Calculated properties

Crystal, Case, Functional, Remark, Surface stress component parallel to the 4.77 Å lattice vector (positive = tensile) [N/m], Surface stress σs perpendicular to the 4.77 Å cell vector (negative if compressive) [N/m], Absolute in-plane shear surface stress parallel to the 4.77 Å cell edge [N/m]
"unsupported orthorhombic GeO2(100) film (α-PbO2 type, Pbcn, 8 cation layers)", "Miller indices referred to a 4.3 × 5.3 × 4.8 Å cell, clean surface", r2SCAN+rVV10, not checked against measurements, -4.39, -1.81, 0.00